DFT results

Compound  Case  Theory  Remark  Result
the reaction CH2C(O)CHC(CH2)O* → CH2C(O)CHCO* + CH2* on Ni(111)  -  r2SCAN+rVV10//rev-vdW-DF2  not checked against measurements  ΔE<sub>rxn</sub> (species adsorbed separately) 0.48 eV
otherwise clean Si(001)-2×1, with one C atom in the nearest like top site that isn't bonded to the site  reaction SiH2Cl* → SiHCl* + H* (decomposition of an adsorbed fragment; the group's H moves to a surface Si atom that is three or more bonds from its site, and its Si atom bonds to a surface C atom that is two bonds from its site) at the two atoms of one dimer (Si-SiH2Cl and Si-Cl), 2.36 nm² cell  HSE06-D3(BJ)//r2SCAN+rVV10  not checked against measurements; its electronic state is in doubt; the reference surface relaxed to a lower form  energy change of the reaction -0.52 eV; ΔE to the best-site product found -0.72 eV
CH<sub>3</sub>Cl* → CH<sub>3</sub>* + Cl* on Al/Ni-terminated NiAl(110)  -  optB88-vdW//rev-vdW-DF2  not checked against measurements  ΔE<sub>rxn</sub> (species adsorbed separately) -0.72 eV
the reaction SiF* + H* → HF* + Si* on Mo(321)  -  RPBE//rev-vdW-DF2  not checked against measurements  ΔE<sub>rxn</sub> (species adsorbed separately) 1.44 eV
the reaction SiFCH3* → SiCH3* + F* on Ir(111)  -  rev-vdW-DF2  not checked against measurements  ΔE<sub>rxn</sub> (species adsorbed separately) 1.05 eV
N-adatom-decorated InN(0001)-(2×2) covered with H apart from the reacting site  reaction NH2* + H* → NH3(g) (recombinative desorption) at an adatom and the nearest rest atom (N-H and In-NH2), 1.30 nm² cell  rev-vdW-DF2//r2SCAN+rVV10  not checked against measurements  surface reaction energy excluding product desorption 1.40 eV
SiH<sub>3</sub>Cl_ads → SiH<sub>2</sub>Cl_ads + H_ads on silicon-terminated tetragonal MoSi<sub>2</sub>(112)  -  r2SCAN+rVV10//rev-vdW-DF2  not checked against measurements  ΔE<sub>rxn</sub> (species adsorbed separately) -1.24 eV
a-HfO<sub>2</sub> with an OH site density of 6.7 sites/nm²  reaction O-H* + HfCl4 → O-HfCl3* + HCl at a full inhibitor layer of butanethiol (bound by BuSH + OH* → C4H9S* + H2O; 3.3 per nm²), 1.19 nm² cell  rev-vdW-DF2//r2SCAN+rVV10  not checked against measurements; one patch of a glass that a learned potential made  net reaction energy with reactants and products at infinite separation -0.50 eV
dissociation step *CNH<sub>2</sub> → *NH<sub>2</sub> + *C on the (110) facet of RhAl terminated by both Al and Rh  -  r2SCAN+rVV10//rev-vdW-DF2  not checked against measurements  ΔE<sub>rxn</sub> (species adsorbed separately) 0.83 eV
the reaction cyclo[CH2CH2CHCHCH]* → CpH* + H* on Al-terminated θ-CuAl2(001)  -  optB88-vdW//rev-vdW-DF2  not checked against measurements  ΔE<sub>rxn</sub> (species adsorbed separately) 0.35 eV
a-TiO<sub>2</sub>  reaction Ti-O + HF → Ti-F + H-O of one molecule with one Ti-O bond, lowest found in a search over such bonds  PBE0-D3(BJ) on r2SCAN+rVV10 geometries  the same calculation in r2SCAN+rVV10 missed its lab check on reaction energies; a learned potential made the glass; the search is unsure in glasses with a metal; the attacked bond doesn't fully break  energy change on reaction, starting from the free gas and the gas-free glass (negative when favoured) -1.25 eV
amorphous MoO3 with 4.1 OH per nm² (a model of molybdenum's native oxide)  reaction Hf(NMe2)4 → Hf(NMe2)3* + NMe2* (Hf(NMe2)4 = tetrakis(dimethylamido)hafnium) at a full inhibitor layer of ethanol (bound by EtOH + OH* → C2H5O* + H2O; 3.4 per nm²), less one molecule per cell,, 1.46 nm² cell  rev-vdW-DF2//r2SCAN+rVV10  not checked against measurements; a structure isn't fully relaxed; its electronic state is in doubt; one patch of a glass that a learned potential made; other bonds change too  energy of the adsorbed products relative to the separated reactants -1.87 eV
hydrogenated amorphous silicon carbonitride (SiCN:H) with 39% H (modelled as Si36N22C28H54)  reaction Si-H + HF → Si-F + H2 of one molecule with one Si-H bond, lowest found in a search over such bonds  PBE0-D3(BJ) on r2SCAN+rVV10 geometries  the same calculation in r2SCAN+rVV10 missed its lab check on reaction energies; the glass is a bond-switching model  reaction energy ΔE (from the isolated molecule and bare glass, byproduct released as gas, negative if favorable) -1.43 eV
the reaction CH2NH* → CH2N* + H* on Ru(10-15)  -  RPBE//rev-vdW-DF2  not checked against measurements  ΔE<sub>rxn</sub> (species adsorbed separately) 0.05 eV
the reaction Co(C2H5)Cl* → CoCl* + C2H5* on Al/Co-terminated CoAl(110)  -  rev-vdW-DF2  this method puts whole depositions too far uphill; the program warned about an electronic state  ΔE<sub>rxn</sub> (species adsorbed separately) -0.32 eV
reaction iPr-amd* + O* → CH3CH(CH2)NC(CH3)NCH(CH3)CH3* + OH* on Co(0001)  iPr-amd: N,N'-diisopropylacetamidinate  optB88-vdW//rev-vdW-DF2  not checked against measurements  ΔE<sub>rxn</sub> (species adsorbed separately) 0.30 eV